Simulation summary

Crystal & Space group & Theory & Result \\
\hline
titanium platinum carbide (Ti4PtC2) & Cmcm, no. 63 & r²SCAN & electric field gradient Vzz at C 0.16 ×10²¹ V/m²; C-site field-gradient asymmetry parameter 0.90 \\
BaSr2In4 intermetallic & Immm, no. 71 & r²SCAN & closest In–In contact distance 2.98 Å; Sr–In nearest-neighbor distance 3.47 Å; Ba–In nearest-neighbor distance 3.67 Å \\
Hf2Ta2Al3 & P6/mmm & r²SCAN & hafnium 5d density of states at the Fermi energy per eV per hafnium atom 0.65; tantalum 5d density of states at the Fermi energy per eV per tantalum atom 0.63; aluminum 3p density of states at the Fermi energy per eV per aluminum atom 0.12 \\
lithium carbide (Li2C2) & Immm, no. 71 & r²SCAN & b-axis hole effective mass 0.94 m₀; m*h,∥c 6.0 m₀; hole effective mass along the a axis 6.2 m₀ \\
calcium cadmium oxide (CaCd4O5) & I4/m, no. 87 & r2SCAN shifted to the HSE06 gap & n∞ 2.16; optical dielectric constant 4.69; real part of the complex refractive index at 589 nm 2.28; static electronic birefringence 0.000; birefringence at a wavelength of 589 nm 0.001; direct-transition absorption onset at α = 1 × 10⁴ cm⁻¹ 2.67 eV \\
Sr2PdAl2 intermetallic & C2/c, no. 15 & r²SCAN & Pd–Al nearest-neighbor distance 2.52 Å; Sr–Pd nearest-neighbor distance 3.17 Å \\
reznitskyite (CaFMgO4V) & - & r²SCAN & E above hull 0.0 meV atom⁻¹; cohesive energy (E_coh) 5.80 eV/atom; mass density 3.34 g/cm^3 \\
protactinium plutonium zirconium nitride (Pa2Pu3ZrN6) & C2/m, no. 12 & r²SCAN & magnetization M 1.3 μB/atom \\
Sc4Mg3Ni intermetallic & P4/mmm, no. 123 & r²SCAN & bulk modulus K 59 GPa \\
lithium cadmium uranium chloride (Li2CdUCl8) & P2/m, no. 10 & r2SCAN+U & magnetization M 0.2 μB/atom \\
Y3Pt4Al2 intermetallic & C2/m, no. 12 & r²SCAN & electronic density of states N(EF) with SO coupling 0.50 per eV per atom; cohesive energy Ec including the spin-orbit interaction 5.66 eV/atom \\
strontium rhodium plutonium oxide (SrRhPuO6) & P-31c, no. 163 & r2SCAN+U & calculated direct gap Eg^dir 0.93 eV; calculated fundamental gap including spin–orbit effects 0.70 eV \\
LaY2Mg2 intermetallic & Cmcm, no. 63 & r²SCAN & calculated band gap Eg 0.0 eV \\
TiPd14In & P4/mmm & r²SCAN & average partial charge on titanium by Bader partitioning 1.62 e; average partial charge on palladium by Bader partitioning -0.18 e; average partial charge on indium by Bader partitioning 0.89 e \\
thallium magnesium fluoride (Tl2MgF4) & I4/mmm, no. 139 & r2SCAN shifted to the HSE06 gap & n∞ 1.85; optical dielectric constant 3.41; real part of the complex refractive index at 589 nm 1.89; static electronic birefringence 0.031; birefringence at a wavelength of 589 nm 0.037; Abbe number (νd) 25 \\
ScHf2Zn9 & R-3m & r²SCAN & scandium 3d density of states at the Fermi energy per eV per scandium atom 1.13; hafnium 5d density of states at the Fermi energy per eV per hafnium atom 1.31; zinc 3d density of states at the Fermi energy per eV per zinc atom 0.014 \\
Cs2SrGeCl6 & Fm-3m & r2SCAN+rVV10 & average partial charge on cesium by Bader partitioning 0.89 e; average partial charge on strontium by Bader partitioning 1.59 e; average partial charge on germanium by Bader partitioning 1.22 e; average partial charge on chlorine by Bader partitioning -0.77 e \\
CoNiPd4 intermetallic & Cmmm, no. 65 & r²SCAN & imaginary part of the dielectric constant due to interband transitions at 0.5 eV 68; imaginary part of the dielectric constant due to interband transitions at 0.75 eV 46; imaginary part of the dielectric constant due to interband transitions at 1 eV 43; imaginary part of the dielectric constant due to interband transitions at 1.25 eV 40; imaginary part of the dielectric constant due to interband transitions at 1.5 eV 33; imaginary part of the dielectric constant due to interband transitions at 2 eV 22 \\
rubidium potassium indium chloride (Rb2KInCl4) & P2/m, no. 10 & r2SCAN+rVV10 shifted to the HSE06 gap & n∞ 1.71; optical dielectric constant 2.93; real part of the complex refractive index at 589 nm 1.76; static electronic birefringence 0.004; birefringence at a wavelength of 589 nm 0.003; Abbe number (νd) 22 \\
Cu2DyGaO7Sr2 & Ima2, no. 46 & r²SCAN & AFM transition temperature TN with 4f local moments omitted 223 K; molecular-field ordering temperature without the contribution of the 4f moments 381 K; Weiss constant θ without 4f-electron moments -325 K; spin-wave bandwidth 440 meV; maximum magnon velocity 140 km s⁻¹ \\
lanthanum nickel silicide (LaNi5Si3) & Cmcm, no. 63 & r²SCAN & elastic stiffness constant C44 39.7 GPa; elastic stiffness constant C55 98.4 GPa; elastic stiffness constant C66 80.6 GPa \\
O4SSn & Pnma, no. 62 & r2SCAN+rVV10 & electric field gradient Vzz at Sn -16.6 ×10²¹ V/m²; Sn-site field-gradient asymmetry parameter 0.06; electric field gradient Vzz at S -2.17 ×10²¹ V/m²; S-site field-gradient asymmetry parameter 0.66; S NQCC (absolute value) 3.64 MHz; highest-frequency S NQR line 1.95 MHz \\
barium calcium copper germanide (BaCaCuGe3) & Fmmm, no. 69 & r²SCAN & volume 24 A^3/atom \\
SrPtAl9 intermetallic & P63/mmc, no. 194 & r²SCAN & lightness in the CIE L*a*b* color space 85; redness (a*) 2; CIELAB b* -2; chroma (C*ab) 3 \\
HfTaMo14 & Cmmm & r²SCAN & reflectivity (450 nm) 59 %; reflectivity (550 nm) 59 %; reflectivity (633 nm) 60 %; reflectivity (650 nm) 61 % \\
Sc4PtCu3 intermetallic & P4/mmm, no. 123 & r²SCAN & unscreened free-carrier plasma energy ħω_p 4.89 eV; minimum unscreened plasma energy over polarizations 4.79 eV; first (lowest) plasmon energy 12.91 eV; −ε1/ε2 at 633 nm 0.51; solar absorptance of an opaque sample 40 %; luminous transmittance T_lum for a 10 nm thin film 53 % \\
MnRhPt2 intermetallic & P4/mmm, no. 123 & r²SCAN & volume 15 A^3/atom \\
sodium silver vanadium chloride (Na4AgVCl8) & Cmmm, no. 65 & r2SCAN+U+rVV10 & electric field gradient Vzz at V -8.47 ×10²¹ V/m²; V-site field-gradient asymmetry parameter 0.04; V NQCC (absolute value) 10.7 MHz; highest-frequency V NQR line 2.28 MHz \\
MoP2O8 & P21212 & r2SCAN+rVV10 & electron m* (∥ a) 4.3 m₀; electron effective mass along the b axis 4.4 m₀ \\
C8H22Br2Si3 & C2/c & r2SCAN+rVV10 shifted to the HSE06 gap & refractive index at 589 nm at 6° to the c axis 1.67; index of refraction along b at a wavelength of 589 nm 1.72; refractive index (589 nm, nearly ⊥ bc plane) 1.78 \\
Zr3CoCu2 intermetallic & Cmmm, no. 65 & r²SCAN & absorption cross section per unit volume of a small sphere in water from 400 to 700 nm 17 μm²/μm³; absorption cross section per unit volume of a small sphere in water from 700 to 1350 nm 6.3 μm²/μm³ \\
barium platinum tin antimonide (BaPt2SnSb) & P21/m, no. 11 & r²SCAN & mean atoms-in-molecules (AIM) basin volume for Ba 25.2 Å³; mean atoms-in-molecules (AIM) basin volume for Pt 26.0 Å³; mean atoms-in-molecules (AIM) basin volume for Sn 21.5 Å³; mean atoms-in-molecules (AIM) basin volume for Sb 23.2 Å³ \\